[r2SCAN+rVV10] initially unpassivated, dimerized silicon (100) in the buckled p(2×2) structure, after taking up 5.1 HCl per nm² by adsorption, cell area 1.18 nm² (remark: a rebuilt layer, which a real surface needn't reach; from a provisional projection): baseline mean ICOHP per surviving Si–Si back bond, prior to modification, surface Si that goes on to bond 1 added H = -5.51 eV, mean ICOHP of remaining silicon–silicon back bonds after the modification at surface Si attached to 1 added H = -5.42 eV
[r2SCAN+rVV10] 0.9 HCl nm⁻² on initially bare 4H-SiC(11-20), cell area 1.07 nm² (remark: from a provisional projection): initial-state average ICOHP of the back bonds to Si left unbroken, for surface C that gains 1 added H neighbors = -8.53 eV, mean ICOHP of remaining carbon–silicon back bonds after the modification at surface C attached to 1 added H = -7.25 eV
[r2SCAN+rVV10] (10-10) face of beta-Si3N4, initially pristine, after hydrogen adsorption to a coverage of 6.0 atoms per nm², cell area 1.32 nm² (remark: a rebuilt layer, which a real surface needn't reach; from a provisional projection): initial-state average ICOHP of the back bonds to Si left unbroken, for surface N that gains 1 added H neighbors = -10.63 eV, mean ICOHP of remaining nitrogen–silicon back bonds after the modification at surface N attached to 1 added H = -8.51 eV
[r2SCAN+rVV10] rearranged bare C54-TiSi2(001) carrying 30.6 adsorbed F per nm², cell area 1.57 nm² (remark: a rebuilt layer, which a real surface needn't reach; from a provisional projection): pre-modification mean ICOHP of intact back bonds to Si for lifted surface Si coordinated by 3 added F = -5.66 eV, ⟨ICOHP⟩ of intact backbonds to Si after modification (lifted surface Si bound to 3 added F) = -6.15 eV